Simulation summary

| Formula | Symmetry | System | Theory | Remark | Result | experimental value |
|---|---|---|---|---|---|---|
| LaZnCu4 | F-43m, No. 216 | - | PET-OMat-S (machine-learned potential) | - | bulk modulus 90 GPa | - |
| body-centered cubic vanadium metal | - | - | DFT-PBEsol | - | bulk modulus 198 GPa | bulk modulus = 161.9 GPa (bcc) |
| HfPdZn2 | F-43m, No. 216 | - | DFT-HSE06 | - | lowest optical phonon at the zone centre (negative if imaginary) 121.0 cm⁻¹ | - |
| Sc2Rh6B | Fm-3m, No. 225 | lattice fixed to that of Ti2Rh6B | DFT (LDA) | - | density of states within about 0.2 eV of the Fermi level 0.538 states/eV per atom | - |
| Ga4Al3N5As2 | Cm, No. 8 | - | DFT-PBEsol | - | formation energy -0.53 eV/atom | - |
| CaLaTeSe | R3m | - | PET-OMat-S (machine-learned potential) | without LO-TO splitting | highest zone-center phonon frequency 176 cm-1 | - |
| MgAgCl3 | P-31m, No. 162 | under biaxial strain of +1.2% in the (11-20) plane | DFT-r2SCAN | - | strain normal to the (11-20) plane -0.817 % | - |
| half-Heusler TiPtGe | - | ε_biax = +3% in the (110) plane, all other strains zero | DSH+SOC | - | calculated band gap 1.14 eV | - |
| YRuGa | P-6m2, No. 187 | - | DFT-r2SCAN | - | formation energy -0.52 eV/atom | - |
| Mg3ZnO4 | P-6m2 | -0.75% biaxial strain in the (0001) plane | DSH | - | calculated smallest direct gap 6.052 eV | - |
| NaCaScF6 | P3, No. 143 | - | DFT-PBEsol | - | lowest optical phonon at the zone centre (negative if imaginary) 61.84 cm⁻¹ | - |
| Mg2SeTe | R3m, No. 160 | under biaxial strain of -2.4% in the (0001) plane | vdW-DF-cx | - | volume 29.7 Å³/atom | - |